{"formula": "hydrogen-terminated Si(001)-2×1 surface with SB steps in the rebonded configuration", "case": "reaction Ge2H6(g) + H* → GeH3* + GeH4(g) (exchange with a surface group; the molecule's Ge atom gives one of its own H atoms to the leaving group, and takes the surface's) at a surface Si atom that is rebonded to a step, 4.73 nm² cell", "xc": "ωB97M-V//r²SCAN+rVV10 with a CCSD(T) cluster correction", "remark": "not checked against measurements", "adsorption energy before reaction (negative if bound) [eV]": -0.49, "energy change on going from the separated reactants to the separated products [eV]": -0.17, "energy change from separated reactants to products still adsorbed on the surface [eV]": -0.47, "desorption energy of the gaseous product [eV]": 0.30}
{"formula": "intermetallic Lu3Os", "sg": "Pnma, #62", "case": "r2SCAN structure, axes c < a < b", "xc": "r²SCAN", "ballistic conductance per unit area across the (111) plane [×10¹⁵ S/m²]": 0.219}
{"formula": "W (110), bare", "case": "isopropoxodimethylaluminium adsorbed on a full inhibitor layer of aniline (bound by aniline → C6H6N* + ½ H2; 2.0 per nm²), 1.48 nm² cell, gas at 10 Pa", "xc": "transition-state theory on rev-vdW-DF2//r²SCAN+rVV10", "remark": "not checked against measurements; with estimated vibrations", "log10(θ) at adsorption-desorption equilibrium for the intact molecule, 250 °C, reactions ignored": -2.0}
{"formula": "BPSG with an atomic ratio B:P:Si = 3:2:14 (modeled as Si28B6P4O75)", "case": "reaction P-O + NH3 → P-NH2 + H-O of one molecule with one P-O bond, at one 1.56 Å bond picked for a low transition state, with the attacked P bonded to 4 O, and the leaving O to 1 B and 1 P at an angle of 110° to the bond", "xc": "PBE0-D3(BJ) on r²SCAN+rVV10 geometries", "remark": "the glass is a bond-switching model; the highest of 2 saddles", "theoretical zone-center band gap of the transition-state supercell [eV]": 7.07}